Task: estimate the PET-OMat-S (machine-learned potential) result for strontium palladium bismuth antimonide (Sr$_4$Pd$_8$Bi$_3$Sb) [Fmm2].
Answer: bulk elastic modulus 38 GPa

Task: estimate the MACE-MPA-0 (machine-learned potential) result for the Mg-Pt-In compound MgPtIn [I4mm].
Answer: bulk elastic modulus 88 GPa